{"compound": "MnMgSi2O6", "space_group": "C2/c, #15", "method": "r2SCAN+U", "magnetic moment per atom [Bohr magnetons per atom]": 0.00}
{"compound": "LiPr2C2N4F3", "space_group": "C2/c, #15", "method": "HSE06 hybrid DFT", "remark": "4f levels left out", "calculated minimum direct band gap [eV]": 5.09, "calculated Eg^SOC [eV]": 4.94}
{"compound": "orthorhombic bismuth iron oxide", "system": "neutral V_Fe, under iron-rich conditions", "method": "r2SCAN+U", "formation energy [eV]": 5.78}
{"compound": "NbTaO4", "space_group": "P21, #4", "method": "HSEsol", "magnetic moment per atom [Bohr magnetons per atom]": 0.00}